{"formula": "Al2AsBi", "sg": "P3m1", "xc": "MACE-MPA-0 (machine-learned potential)", "average volume per atom [Å^3/atom]": 27.9}
{"formula": "ordered Al0.75In0.25Sb0.5As0.5", "sg": "Cmm2", "xc": "r2SCAN meta-GGA", "average volume per atom [Å^3/atom]": 27.4}